* Na2Au3Ge (R-3m): the bands' velocities (r²SCAN, with PBEsol's spin-orbit correction) unscreened plasma frequency (r2SCAN, spin-orbit corrected where applicable) 5.74 eV
* spinel ZnSc2Se4: Slack's formula on r²SCAN's elastic constants κL (Slack, 300 K) 2.49 W m-1 K-1
* As2TeS2 (C2/m), (201) surface: r²SCAN+rVV10 VBM depth below vacuum 5.56 eV
* Sr6YAl(BO3)6 (R-3): r²SCAN static relative permittivity 10.2
* Na2SrGeSe4 (I-42m): r²SCAN+rVV10 formation energy per atom -1.24 eV per atom
* LaSiBO5 stillwellite (P3_121): HSE κ_lat (a axis, 300 K, HSE06 BTE) 3.39 W m-1 K-1, κ_lat along the b axis at room temperature from the phonon Boltzmann equation in HSE06 3.39 W m-1 K-1, BTE-predicted c-direction phonon thermal conductivity κph at room temperature in HSE06 5.93 W m-1 K-1, phonon MFP at 50% of cumulative κL at room temperature from the HSE06 Boltzmann transport equation 43.4 nm, orientation-averaged phonon thermal conductivity at room temperature excluding phonon-isotope scattering (BTE with the HSE06 hybrid functional) 4.27 W m-1 K-1, fractional four-phonon scattering rate Γ4/Γ_tot of heat-carrying phonons at room temperature from the HSE06 Boltzmann transport equation (BTE) 5.6 %
* BiCoTeO6 (P-31c): r²SCAN wavenumber of the most intense Raman band in the region above 50 cm⁻¹ 700 1/cm, Raman efficiency of the most intense line above 50 cm⁻¹ 1176.6 10⁻⁹ per cm and steradian, Raman efficiency summed over all non-longitudinal modes above 50 cm⁻¹ 2112.8 10⁻⁹ per cm and steradian, area of the most intense Raman band as a percentage of the total spectral area 56 %, highest Γ-point phonon frequency without LO–TO splitting 711 1/cm
* monazite-type BiPO4: r²SCAN crystal density 6.80 g/cm^3, decomposition energy (negative if stable) -89 meV/atom, cohesive energy per atom 4.91 eV per atom; vs measured: BiPO4 (P21/m): density 6.323 g/cm³